Computed values

Crystal  Symmetry  Theory  Remark  Result
Rb3(SH)2(SeH)  P21/c  r²SCAN+rVV10  -  hole self-trapping energy 0.68 eV; depth of the self-trapped hole's level 2.17 eV
sodium digermanate  P21/c  r²SCAN  -  hole self-trapping energy 1.04 eV; depth of the self-trapped hole's level 2.31 eV
BaZn3(NH2)3F5  P1  r²SCAN  -  hole self-trapping energy 1.71 eV; depth of the self-trapped hole's level 3.43 eV
LiCuAl2S4  P21  r²SCAN  no self-trapped carrier was found  hole self-trapping energy 0.00 eV